| Formula | Space group | Method | Result |
|---|---|---|---|
| F6 Ga1 In1 Mg1 | P312 | r²SCAN | field gradient Vzz (Mg) 0.55 ×10²¹ V/m²; field gradient's asymmetry (Mg) 0.00; quadrupole coupling size (Mg) 2.65 MHz; highest NQR line (Mg) 0.796 MHz; field gradient Vzz (In) -2.78 ×10²¹ V/m²; field gradient's asymmetry (In) 0.00 |
| PbGeO3 | Pm-3m | r²SCAN | field gradient Vzz (Pb) 0.00 ×10²¹ V/m²; field gradient Vzz (Ge) 0.00 ×10²¹ V/m²; field gradient Vzz (O) 12.6 ×10²¹ V/m²; field gradient's asymmetry (O) 0.00; quadrupole coupling size (O) 7.83 MHz; highest NQR line (O) 2.35 MHz |
| NbV2Al4 | I4/mmm | r²SCAN | field gradient Vzz (Nb) 3.79 ×10²¹ V/m²; field gradient's asymmetry (Nb) 0.00; quadrupole coupling size (Nb) 29.3 MHz; highest NQR line (Nb) 4.88 MHz; field gradient Vzz (V) -5.07 ×10²¹ V/m²; field gradient's asymmetry (V) 0.00 |
| LaNiZn | Pnma | r²SCAN | field gradient Vzz (La) -7.13 ×10²¹ V/m²; field gradient's asymmetry (La) 0.33; quadrupole coupling size (La) 35.5 MHz; highest NQR line (La) 7.53 MHz; field gradient Vzz (Ni) 6.46 ×10²¹ V/m²; field gradient's asymmetry (Ni) 0.42 |
| La4 Rh1 Ru1 | P2_1/c | r²SCAN | field gradient Vzz (Ru) 2.51 ×10²¹ V/m²; field gradient's asymmetry (Ru) 0.41; quadrupole coupling size (Ru) 28.0 MHz; highest NQR line (Ru) 8.14 MHz; field gradient Vzz (Rh) -4.31 ×10²¹ V/m²; field gradient's asymmetry (Rh) 0.61 |
| Cs2 O8 P2 Sn1 | P-3 | r²SCAN | field gradient Vzz (Cs) 0.43 ×10²¹ V/m²; field gradient's asymmetry (Cs) 0.00; quadrupole coupling size (Cs) 0.035 MHz; highest NQR line (Cs) 0.008 MHz; field gradient Vzz (Sn) 1.69 ×10²¹ V/m²; field gradient's asymmetry (Sn) 0.00 |
| YRhF7 | P21/c | r²SCAN | field gradient Vzz (Y) -6.01 ×10²¹ V/m²; field gradient's asymmetry (Y) 0.48; field gradient Vzz (Rh) -24.5 ×10²¹ V/m²; field gradient's asymmetry (Rh) 0.05 |
| As1 I6 K1 Tl2 | R3 | r²SCAN+rVV10 | field gradient Vzz (K) 0.90 ×10²¹ V/m²; field gradient's asymmetry (K) 0.00; quadrupole coupling size (K) 1.32 MHz; highest NQR line (K) 0.658 MHz; field gradient Vzz (As) -0.37 ×10²¹ V/m²; field gradient's asymmetry (As) 0.00 |